First-principles data

Within PBEsol, the (10-10) Ta4W2Mo3 surface (P-3m1, trigonal) (11.7-Å-thick slab) is found to have an E_surf of 3.47 J m-2.
Within PBEsol, the (100) NaFe2Sb2 surface (I4/mmm, tetragonal) (3.5-Å-thick slab) is found to have a calculated band gap E_g of 0.00 eV.
ScAgZn2 (Fm-3m, cubic) was studied in OFR2 (remark: doubtful: it includes the strain energy of another functional's geometry), where its E_form equals -0.28 eV atom⁻¹.
A neutral native Sr interstitial in SrPd2In (R-3m, rhombohedral) (pure-element reservoirs, 32-atom supercell) was studied in BEEF-vdW (remark: doubtful: it includes the strain energy of another functional's geometry), where its defect formation enthalpy ΔH_f equals 1.35 eV.
Within HSEsol, ZrRhIn (Amm2, orthorhombic) is found to have a calculated band gap E_g of 0.00 eV.
The (11-20) surface of NaZrS2 (R-3m) (7.2 Å film) was studied in HSE06, where its work function equals 3.48 eV.
BiAsSe3 (R3m, rhombohedral) was studied in optB88-vdW, where its average volume per atom equals 26.5 A^3/atom.
Within rMS-RPBEl, Ni2AgSn (Ama2) is found to have a calculated band gap E_g of 0.00 eV.
Within PBEsol, Ru2RhNi2Al5 (P4mm, tetragonal) is found to have an average volume per atom of 12.6 A^3/atom.
Within r²SCAN, a Cd-for-In substitution (12-fold site) in Ag7Cu2In3 (Pm, monoclinic) (substituted fraction x = 1/9) is found to have an average DOS within approximately ±0.4 eV of the Fermi level of 0.286 states/eV per atom.
Within r²SCAN, the (001) Ag2Cu3 surface (I4/mmm, tetragonal) (8.7-Å-thick slab) is found to have a calculated band gap E_g of 0.00 eV.
Neutral antisite Hf on the Fe sublattice in Hf2FeCu (Fm-3m, cubic) (supercell size: 32 atoms) was studied in r²SCAN, where its avg. 1NN radial relaxation around the defect (+ outward, − inward) equals 0.118 Å and its max. displacement of host atoms equals 0.118 Å.
Within PBEsol, a neutral F interstitial defect in Mg3CdZn2O6 (C222, orthorhombic) (pure-element reservoirs, 24-atom supercell) is found to have a defect formation enthalpy ΔH_f of -0.17 eV.
A Cl-for-B substitution in Ta3B2 (P4/mbm, tetragonal) (substituted fraction x = 1/12) was studied in HSE06, where its average DOS within approximately ±0.4 eV of the Fermi level equals 0.197 states/eV per atom.
An atomically thin sheet of CdSn2O2Br2 (C2/m, monoclinic) (2-layer) was studied in r2SCAN+rVV10, where its cleavage energy equals 0.29 J m-2.
TiAlTa2C4 (P2/m, monoclinic) was studied in rev-vdW-DF2, where its average DOS within approximately ±0.4 eV of the Fermi level equals 0.226 states/eV per atom.